Calculations on an isolated slab with 6 metal-atom layers built from bulk P21/c Hf0.5Zr0.5O2 in the (001) orientation (alternating planes of hafnium and zirconium, uptake of 4 H2O per 27 Å² cell on each face) with r2SCAN on r2SCAN+rVV10 geometries (remark: not checked against measurements) yield an E_rel w.r.t. monoclinic P21/c bulk and H2O(g) at 0 K of -246.7 meV per cation and a ΔE_bulk of the parent phase relative to the m-phase (P21/c) of 0.3 meV per cation.

Calculations on a dangling bond of Si3≡C• type near the SiO2/4H-SiC(11-20) interface (0.9 Å into the 4H-SiC from interface 1, Fermi level at the VBM of 4H-SiC, against H2 molecules) with HSE06 (remark: one site in one model; not checked against measurements) yield an E_f from the H-passivated site, q = +1 of 2.34 eV, an E_f from the H-passivated site, q = 0 of 2.20 eV and an E_f from the H-passivated site, q = -1 of 4.08 eV.

Calculations on gaseous NiHF with PBE0-D3(BJ) yield a central-atom-to-ligand Ni-H distance of 1.515 angstrom, a central-atom-to-ligand Ni-F distance of 1.744 angstrom, a q(Ni) of the central atom, IAO of 1.15 e and a Bader charge of the central Ni atom of 1.04 e.

Calculations on an O vacancy (charge 0; 0.5 Å into the amorphous SiO2 from the interface; nearest its centre are Si at 1.3 Å, Si at 1.4 Å and O at 2.4 Å) in a stack of SiO2 on Si(001) with PBEsol on HSE06 geometries (remark: atoms' shifts narrowly missed their lab check; one small model of the interface) yield an initial-state Si 2p XPS shift produced by the defect at a single atomic site 3.4 Å from its center of 0.07 eV, an initial-state contribution to the defect-induced O 1s binding-energy shift ΔEB, averaged over 2 atoms at a distance of 3.7 Å from the defect center of 0.01 eV, an initial-state contribution to the defect-induced Si 2p binding-energy shift ΔEB, averaged over 2 atoms at a distance of 3.7 Å from the defect center of 0.01 eV, an initial-state Si 2p XPS shift produced by the defect at a single atomic site 3.8 Å from its center of 0.09 eV, an initial-state Si 2p XPS shift produced by the defect at a single atomic site 4.0 Å from its center of 0.08 eV and an initial-state contribution to the defect-induced O 1s binding-energy shift ΔEB, averaged over 2 atoms at a distance of 4.1 Å from the defect center of -0.01 eV.

With HSE06, we obtain for tantalum at an interstitial site in α-AlF3 (remark: a lower state may be missing; spin-orbit coupling matters here, and is left out; less sure for a partly filled d or f shell; the host's gap may be too narrow; this method missed its lab check) a transition level ε(4+/3+) measured from the VBM of 3.34 eV, a transition level ε(4+/3+) measured down from the CBM of 7.20 eV, a transition level ε(3+/2+) measured from the VBM of 4.73 eV, a transition level ε(3+/2+) measured down from the CBM of 5.80 eV, a transition level ε(2+/1+) measured from the VBM of 6.22 eV and a transition level ε(2+/1+) measured down from the CBM of 4.32 eV.

Calculations on a C atom (bonded to H and 2 C, and to Mo of the surface; C-C 1.43 to 1.45 Å, C-surface Mo 2.55 Å; one of 3 alike) of intact adsorbed benzene on bare Mo(110) (coverage 0.89 per nm²) with r2SCAN ΔSCF on r2SCAN+rVV10 geometries (remark: not checked against measurements) yield a core-level C 1s binding-energy shift (relative to C bonded to H and 2 C in gaseous C6H6, after adding the adsorbate-free surface's work function) of -1.14 eV, an initial-state part of the C 1s shift (relative to C bonded to H and 2 C in gaseous C6H6, after adding the adsorbate-free surface's work function) of 1.85 eV and a final-state (screening) part of the C 1s shift (relative to C bonded to H and 2 C in gaseous C6H6, after adding the adsorbate-free surface's work function) of -2.99 eV.

Calculations on the reaction Ir(CH2CHCH2)3(g) + 9 O2(g) → Ir(s) + 9 CO2(g) + 15/2 H2(g) with rev-vdW-DF2 (remark: this method missed its lab check, putting depositions too far uphill) yield a reaction energy from total electronic energies of -36.57 eV, a thermodynamic driving force as ΔG of reaction at 200 °C, each gas at 1 bar of -41.08 eV, a thermodynamic driving force as ΔG of reaction at 300 °C, each gas at 1 bar of -41.80 eV and a thermodynamic driving force as ΔG of reaction at 400 °C, each gas at 1 bar of -42.55 eV.

Calculations on PbTiO3 (perovskite) ((001) film at -1% biaxial strain, space group Cm, pseudocubic axes a ≤ b, single domain at 0 K and fixed strain) with GGA-PBEsol (remark: the same calculation in r2SCAN+rVV10 missed its lab check; functionals disagree over twofold along one direction; functionals give different space groups; the cell is polar, so this may be a frozen ferroelectric's response) yield a directionally averaged static relative permittivity εr of 222, a static εr perpendicular to the film surface of 173, a static k-value in the a direction of 247, a static relative permittivity along the b axis of 247 and a static εr along c of 171.

With HSE06, we obtain for platinum at an interstitial site in 4H-SiC (global-minimum configuration found for each charge state) (remark: it may have changed its form; not checked against measurements) a (+1/0) charge transition level above the VBM at +2% biaxial strain in the (001) plane of 0.821 eV.

With CCSD(T)//ωB97X-D3(BJ), we obtain for the gas-phase dissociative electron attachment e⁻ + SbMe → Sb + CH3⁻ (remark: not checked against measurements) a thermochemical reaction threshold ΔE(0 K) of 1.92 eV.

With HSEsol, we obtain for a gallium-on-zinc antisite next to a vacant indium site in InGaZnO4 (P2/m, no. 10) (cation-ordered supercell, global-minimum configuration found per charge state) (remark: the supercell may bias an open shell's anisotropy; not checked against measurements) a linear strain dependence of the formation energy under in-plane biaxial tension on (001), defect charge -1, Fermi level pinned at the valence band edge of 45 meV/% and a dE_f/dε (uniaxial stress ∥ [100], tensile ε > 0, q = -1, EF = E_VBM) of 37 meV/%.

With r2SCAN + Landauer transport, we obtain for the C11b MoSi2(110) / 15.5 O atoms per nm² / C11b MoSi2(110) junction (listed from the bottom up, close-packed rows parallel) (remark: this method missed its lab check on sharp joins of pure metals; an idealized interface; sensitive to the cell, as the crystal has few channels; a lower structure may exist) an areal resistance of 81.0 fΩ m², a R̄ of 90.1 % and a ballistic Landauer conductance per unit area of 0.01113 ×10¹⁵ S/m².

With ωB97M-V//ωB97X-D3(BJ), we obtain for the gas-phase dissociative ionization e⁻ + AsH2(OiPr) → AsH(OiPr) + H⁺ + 2 e⁻ (remark: not checked against measurements) a thermochemical reaction threshold ΔE(0 K) of 16.36 eV.

Calculations on gaseous InMe(NCO) (name: (isocyanato)(methyl)indium) with binary-encounter-Bethe (BEB) theory on Hartree-Fock orbitals with an ωB97M-V threshold (remark: not checked against measurements) yield a total electron impact ionisation cross-section at 8 eV of 0.00268 Å², a total electron impact ionisation cross-section at 10 eV of 0.268 Å², a total electron impact ionisation cross-section at 12 eV of 0.662 Å², a total electron impact ionisation cross-section at 15 eV of 1.65 Å², a total electron impact ionisation cross-section at 20 eV of 3.72 Å² and a total electron impact ionisation cross-section at 30 eV of 6.94 Å².

Calculations on the reaction Si2H5* → SiH2* + SiH3* (decomposition of an adsorbed fragment; the group's SiH3 moves to a surface Ge atom that is three or more bonds from its site, and its Si atom bonds to a surface Ge atom that is two bonds from its site) at the two atoms of one dimer (Ge-Si2H5 and Ge-H) on otherwise clean Si(001)-2×1, with its top layer of Ge (2.36 nm² cell) with rev-vdW-DF2//r2SCAN+rVV10 (remark: r2SCAN+rVV10 missed its lab check on barriers; a lower path may exist; a state with two lone dangling bonds may have a lower, spin-polarized form) yield an Ea of 2.12 eV and a reverse barrier height Eb,rev of 1.65 eV.

With GGA-PBEsol, we obtain for polar orthorhombic (Pca21) HfO2 ((111) film at 0% biaxial strain, uniform polarization reversal through the tetragonal structure) (remark: not checked against measurements) a ferroelectric switching energy barrier of 80.4 meV per formula unit and a spontaneous polarisation along c, taken as half the switched charge of 54.4 μC cm⁻².

With r2SCAN on HSE06 geometries, we obtain for a technetium substitutional in diamond cubic Si (Fd-3m, no. 227) (charge +1, spin 1, about Td symmetry, nucleus: Si with 4 Si at 2.35 to 2.37 Å, 3.89 Å from the atom with the most spin, mean of 12 alike) (remark: not fully relaxed) a local spin population from Voronoi analysis of 0.021 electrons.

With B3LYP-D4/C-PCM, we obtain for the first intermediate in the aqueous oxidation of the Ge-Si bond of Ge(OH)3-SiH3 (a cluster model of SiGe) by H2O2 (3 further explicit waters, etchant at 1 mol/L, multistep oxidation; at this point: with the bond whole) a distance between the central Ge and the leaving Si of 2.432 angstrom.

Calculations on LiPd2Tl (I4/mmm, no. 139) with PBEsol + Boltzmann transport with electron-phonon scattering (remark: the same calculation in r2SCAN missed its lab check) yield an a-axis phonon-limited resistivity at 295 K of 7.50 micro-ohm cm, a c-axis phonon-limited resistivity at 295 K of 2.86 micro-ohm cm, a phonon-limited electrical resistivity at 295 K from the direction-averaged conductivity of 4.87 micro-ohm cm and a carrier mean free path of the electrons at 295 K, as the ρλ product over the electron-phonon resistivity of 24.1 nm.

Calculations on a free-standing 0.86 nm thick (0001) film of Os (P63/mmc) (4 atomic layers, 300 K, current along [11-20]) with PBEsol + non-self-consistent spin-orbit coupling on rescaled r2SCAN geometries (remark: not checked against measurements) yield a ballistic Landauer conductance per unit width at μ − EF = -0.2 eV of 16.3 G₀/nm, a ballistic Landauer conductance per unit width at μ − EF = -0.1 eV of 15.9 G₀/nm, a ballistic Landauer conductance per unit width at μ − EF = +0.1 eV of 15.9 G₀/nm and a ballistic Landauer conductance per unit width at μ − EF = +0.2 eV of 15.8 G₀/nm.

With HSE06, we obtain for HfO2 in the polar orthorhombic Pca2₁ phase with Al on 12.5% of the cation sublattice, layered by filling adjacent cation planes ⊥ b in turn, and charge-compensating vacancies on 3.12% of O sites (supercell of Hf28Al4O62, σij = 0 for all components) (remark: not checked against measurements) a calculated E_gap (counting any defect levels) of 5.68 eV.

With transition-state theory on rev-vdW-DF2 on r2SCAN+rVV10 geometries, we obtain for one CO molecule in SiOCN glass (H atomic fraction 11%, model stoichiometry Si40O40N18C10H14) (remark: not checked against measurements; the glass is a bond-switching model; for the intact gas, which may also react with the glass; uncertain by an order of magnitude or more; a real film may be far more permeable; in some cells the barrier is only a lower bound for its path) a 5-cell median of log₁₀ permeability at 25 °C in the dilute limit, with permeability in mol·m/(m²·s·Pa) of -30.4, a 5-cell median of log₁₀ permeability at 200 °C in the dilute limit, with permeability in mol·m/(m²·s·Pa) of -24.7 and a 5-cell median of log₁₀ permeability at 400 °C in the dilute limit, with permeability in mol·m/(m²·s·Pa) of -21.8.

With r2SCAN + Boltzmann transport with a constant mean free path, we obtain for rock-salt LaSb (Fm-3m) (r2SCAN structure) (remark: this method missed its lab check; without dispersion, so weakly bound layers or chains may lie too far apart; its Fermi surface is small, so slight doping could change this greatly; the bands' parts of the mean Hall coefficient nearly cancel, so unequal scattering could change even its sign) an apparent carrier concentration from the magnitude of the mean Hall coefficient at 295 K of 0.0644 ×10²² cm⁻³ and a 295 K Hall mobility per nm of MFP of 3.17 cm²/Vs.

Calculations on the reaction Rh(MeCp)(chd)* → Rh(cyclo[CH2CHCHCHCHCH])(MeCp)* + H* on Rh(211) (chd: 1,3-cyclohexadiene) with r2SCAN+rVV10//rev-vdW-DF2 (remark: this method puts whole depositions too far uphill; a bond is so stretched that an adsorbate may be little more than its pieces; the slab's lower magnetic state isn't used) yield a reaction energy relative to isolated adsorbed species, without coadsorbate interactions of -2.30 eV.

With r²SCAN, we obtain for Be-doped, O-deficient tetragonal HfO2 (P42/nmc) with Be on 6.25% of cation sites and compensating vacancies on 3.12% of O sites (stress-free, Hf30Be2O62 SQS supercell, one configuration) (remark: the same calculation in r2SCAN+rVV10 missed its lab check; the tetragonal cell is distorted, and is tetragonal only on average) an E − E_Pca2_1 of -14.2 meV per formula unit.

With r2SCAN+rVV10 on rescaled rev-vdW-DF2 geometries, we obtain for a single Mo-for-Al substitution 2.1 Å under the mixed Al–Ni termination of NiAl(110) (remark: the same calculation in rev-vdW-DF2 missed its lab check on pure metals) a formation energy of substitutional Mo on the Al site (referenced to the elemental solids) of 2.11 eV and an energy change on moving the impurity to this site from an equivalent site 4.2 Å below the surface of -0.42 eV.

With PBEsol on rescaled r2SCAN geometries, we obtain for a free-standing 0.18 nm thick (100) film of Cu (Fm-3m) (1 atomic layer) a DOS at EF of 0.296 states/(eV atom).

With r2SCAN+rVV10, we obtain for the P21/c monoclinic phase of HfO2 with Yb dopants at 6.25% of cation sites and charge-neutralizing O vacancies at 1.56% of sites (stress-free, Hf30Yb2O63 SQS supercell, one configuration) (remark: not checked against measurements) an E − E_Pca2_1 of -37.3 meV per formula unit.

With r²SCAN, we obtain for an In atom (neighbours O at 2.11, 2.20, 2.22, 2.22 and 2.32 Å; H at 1.94 Å; nearest metal Ga at 3.06 Å; 1.94 Å from the defect) at an O vacancy holding one H (charge +1; as H on metal; the missing O was bonded to 3 In and 1 Ga; nearest metals In at 2.1 Å, Ga at 2.1 Å, In at 2.4 Å, In at 2.6 Å and In at 3.3 Å) in non-crystalline In-Ga oxide of metal composition In:Ga = 2:1 (remark: such values missed their lab check, which had only other elements; a learned potential made the glass; the sign means little, as η is near 1) a quadrupole coupling constant C_Q of ¹¹⁵In of -111 MHz and an EFG tensor asymmetry of 0.92.

Calculations on off-center O_Al in Ni5Al3 (Cmmm, no. 65) (Al at 4j, with b > a) with r2SCAN + defect scattering theory (remark: not checked against measurements) yield an isotropic average of the dilute-limit defect resistivity per at.% of 29.5 μΩ cm per at.%, a Δρ0,a/c in the dilute limit of 24.7 μΩ cm per at.%, a dilute-limit defect resistivity per at.% for current along b of 45.9 μΩ cm per at.% and a Δρ0,c per at.% in the dilute limit of 17.9 μΩ cm per at.%.

Calculations on a recoiling N atom in Si3N4 (β-Si3N4 structure, off the threefold axes, bonded to 3 Si, 182-atom cell at 0 K, kicked along [0.1 -0.05 -0.05 1], 38° from pointing at a bonded neighbour, on a line that passes 1.1 Å from the Si atom 1.4 Å ahead, one trajectory after a recoil of 20.6 eV) with r²SCAN (remark: not checked against measurements) yield an excess energy of the relaxed damaged cell over the undamaged cell of 10.96 eV.

With GGA-PBEsol, we obtain for B20 RhSi (P213) (remark: not checked against measurements) a ballistic conductance per unit area across the (001) plane of 0.0974 ×10¹⁵ S/m², a ballistic conductance per unit area across the (110) plane of 0.100 ×10¹⁵ S/m², a ballistic conductance per unit area across the (111) plane of 0.102 ×10¹⁵ S/m² and a mean ballistic G/A, averaged over all planes of 0.100 ×10¹⁵ S/m².